Calculated properties

tetragonal NaBeP (space group P4/nmm, No. 129)
functional: hybrid DFT (HSE06)
calculated energy gap: 2.25 eV

orthorhombic NaO2Cl (space group Cmcm, No. 63)
functional: DFT (PBEsol)
⟨ε∞⟩: 2.744
mean long-wavelength refractive index: 1.656

Sc2NiP (space group Amm2)
functional: DFT (r2SCAN)
E_f: -1.11 eV per atom

PtZnF6 (space group R-3)
functional: DFT (PBEsol)
lowest zone-center optical phonon frequency (negative if imaginary): 135.7 1/cm
⟨ε∞⟩: 3.324
mean long-wavelength refractive index: 1.823
birefringence n∥ − n⊥ relative to the optic axis: 0.058

tetragonal Ta3In (space group P4/mmm, No. 123), (100)-plane biaxial strain: -2.4%
functional: MS2
D(E) averaged from about 0.2 eV below to about 0.2 eV above EF: 0.590 states/eV per atom
avg. Fermi velocity vF: 3.568 10⁵ m/s
energy relative to the unstrained structure: 15.31 meV/atom
average in-plane stress (σxx + σyy)/2 (tensile > 0): -5.388 GPa

rutile SnO2 (space group P42/mnm), +3.6% shear strain between [001] and [110]
functional: rigid-ion Morse (force field)
energy relative to the unstrained structure: 6.075 meV/atom
shear stress: 4.518 GPa

hexagonal Ti4ZnC2Sb (space group P-6m2, No. 187)
functional: PET-OMat-S (machine-learned potential)
elastic stiffness coefficient c44: 57.20 GPa
ν_VRH: 0.266
longitudinal sound velocity vl (polycrystalline): 5.949 km s⁻¹
shear sound speed (polycrystalline): 3.358 km s⁻¹
elastic Debye temperature θD: 455.6 K

rhombohedral BaIrAs2 (space group R-3m, No. 166)
functional: hybrid DFT (HSE06)
volume: 22.4 Å3/atom